First-principles data

* TaAs (tantalum arsenide) [I41md], holes in the valence band: r²SCAN + spin-orbit coupling (remark: The undoped crystal's own electrons and holes change the coefficient by 10 μV/K or more up to 10²⁰ per cm³ at 300 K, up to 10²⁰ at 600 K and up to 10²¹ at 900 K, and the second set's often at heavier doping and lower temperature too. Those values, of which some even have their sign reversed, hang on the overlap, and on giving electrons and holes the same relaxation time. r2SCAN can close a real gap. HSE06 gives these bands no gap) Seebeck coefficient at 600 K (doping 1e+18 per cm³) -16 μV/K, Seebeck coefficient at 600 K (doping 1e+19 per cm³) -12 μV/K, Seebeck coefficient at 600 K (doping 1e+20 per cm³) 30 μV/K, Seebeck coefficient at 600 K (doping 1e+21 per cm³) 55 μV/K
* Cu2BeGeS4 [I-42m], electrons: HSE06 + spin-orbit coupling Seebeck coefficient at 600 K (doping 1e+18 per cm³) -567 μV/K, Seebeck coefficient at 600 K (doping 1e+19 per cm³) -371 μV/K, Seebeck coefficient at 600 K (doping 1e+20 per cm³) -190 μV/K, Seebeck coefficient at 600 K (doping 1e+21 per cm³) -61 μV/K
* Hf(SeO3)2 [P21/c], holes in the valence band: r²SCAN + spin-orbit coupling Seebeck coefficient at 600 K (doping 1e+18 per cm³) 804 μV/K, Seebeck coefficient at 600 K (doping 1e+19 per cm³) 605 μV/K, Seebeck coefficient at 600 K (doping 1e+20 per cm³) 408 μV/K, Seebeck coefficient at 600 K (doping 1e+21 per cm³) 219 μV/K
* BaRh2B2 (barium rhodium boride) [I4/mmm], negative charge carriers (e⁻): r²SCAN + spin-orbit coupling (remark: The undoped crystal's own electrons and holes change the coefficient by 10 μV/K or more up to 10²¹ per cm³ at 300 K, up to 10²¹ at 600 K and up to 10²¹ at 900 K, and the second set's often at heavier doping and lower temperature too. Those values, of which some even have their sign reversed, hang on the overlap, and on giving electrons and holes the same relaxation time. r2SCAN can close a real gap) Seebeck coefficient at 600 K (doping 1e+18 per cm³) 18 μV/K, Seebeck coefficient at 600 K (doping 1e+19 per cm³) 18 μV/K, Seebeck coefficient at 600 K (doping 1e+20 per cm³) 17 μV/K, Seebeck coefficient at 600 K (doping 1e+21 per cm³) 4 μV/K
* LiCuO (lithium copper oxide) [I4/mmm], holes in the valence band: r²SCAN + spin-orbit coupling (remark: The undoped crystal's own electrons and holes change the coefficient by 10 μV/K or more up to 10¹⁸ per cm³ at 900 K, and the second set's often at heavier doping and lower temperature too. Those values hang on the gap, and on giving electrons and holes the same relaxation time. r2SCAN usually makes a gap too narrow. HSE06 gives these bands a gap of 2.29 eV) Seebeck coefficient at 600 K (doping 1e+18 per cm³) 731 μV/K, Seebeck coefficient at 600 K (doping 1e+19 per cm³) 533 μV/K, Seebeck coefficient at 600 K (doping 1e+20 per cm³) 337 μV/K, Seebeck coefficient at 600 K (doping 1e+21 per cm³) 160 μV/K
* GeSi3O8 [P3221], electrons: HSE06 + spin-orbit coupling Seebeck coefficient at 600 K (doping 1e+18 per cm³) -502 μV/K, Seebeck coefficient at 600 K (doping 1e+19 per cm³) -306 μV/K, Seebeck coefficient at 600 K (doping 1e+20 per cm³) -131 μV/K
* HgZn3S4 [Pmn21], holes: r²SCAN + spin-orbit coupling Seebeck coefficient at 600 K (doping 1e+18 per cm³) 653 μV/K, Seebeck coefficient at 600 K (doping 1e+19 per cm³) 456 μV/K, Seebeck coefficient at 600 K (doping 1e+20 per cm³) 267 μV/K, Seebeck coefficient at 600 K (doping 1e+21 per cm³) 114 μV/K
* CaAl2O4 (calcium aluminum oxide) [P63], negative charge carriers (e⁻): r²SCAN + spin-orbit coupling Seebeck coefficient at 600 K (doping 1e+18 per cm³) -480 μV/K, Seebeck coefficient at 600 K (doping 1e+19 per cm³) -285 μV/K, Seebeck coefficient at 600 K (doping 1e+20 per cm³) -114 μV/K
* SrGa2P2 [R-3m], holes: r²SCAN + spin-orbit coupling (remark: The undoped crystal's own electrons and holes change the coefficient by 10 μV/K or more up to 10¹⁸ per cm³ at 600 K and up to 10¹⁹ at 900 K, and the second set's often at heavier doping and lower temperature too. Those values hang on the gap, and on giving electrons and holes the same relaxation time. r2SCAN usually makes a gap too narrow. HSE06 gives these bands a gap of 0.56 eV) Seebeck coefficient at 600 K (doping 1e+18 per cm³) 122 μV/K, Seebeck coefficient at 600 K (doping 1e+19 per cm³) 188 μV/K, Seebeck coefficient at 600 K (doping 1e+20 per cm³) 72 μV/K
* AgBO2 [Cc], holes in the valence band: HSE06 + spin-orbit coupling Seebeck coefficient at 600 K (doping 1e+18 per cm³) 653 μV/K, Seebeck coefficient at 600 K (doping 1e+19 per cm³) 455 μV/K, Seebeck coefficient at 600 K (doping 1e+20 per cm³) 259 μV/K, Seebeck coefficient at 600 K (doping 1e+21 per cm³) 82 μV/K
* Bi4Se3S3 [Pmc21], negative charge carriers (e⁻): HSE06 + spin-orbit coupling Seebeck coefficient at 600 K (doping 1e+18 per cm³) -572 μV/K, Seebeck coefficient at 600 K (doping 1e+19 per cm³) -374 μV/K, Seebeck coefficient at 600 K (doping 1e+20 per cm³) -181 μV/K, Seebeck coefficient at 600 K (doping 1e+21 per cm³) -43 μV/K
* tetragonal LaOF [P4/nmm], holes in the valence band: r²SCAN + spin-orbit coupling Seebeck coefficient at 600 K (doping 1e+18 per cm³) 832 μV/K, Seebeck coefficient at 600 K (doping 1e+19 per cm³) 634 μV/K, Seebeck coefficient at 600 K (doping 1e+20 per cm³) 435 μV/K, Seebeck coefficient at 600 K (doping 1e+21 per cm³) 238 μV/K